compound; system; functional; remark; net GPC (Nb, 300 °C) [atoms/nm²]; net GPC (Si, 300 °C) [atoms/nm²]
thermal ALD of NbSi2 on Si-terminated NbSi2(10-12) from Nb(CH3O)5, then Si2H6; doses: 10 Pa for 2 s then 100 Pa for 10 s, with 5 s purges; a mean-field microkinetic model on rev-vdW-DF2 (worse than guessing on published processes); "this model missed its lab check; growth from the precursor alone may be false; the model has no sink for the precursor's carbon, so any that stays limits growth; saturation is unsure, as dense layers rebuild the surface; no growth of NbSi2, with solid C favoured; that may be false, as this functional puts deposition too far uphill; not yet steady"; 0.00; 0.0075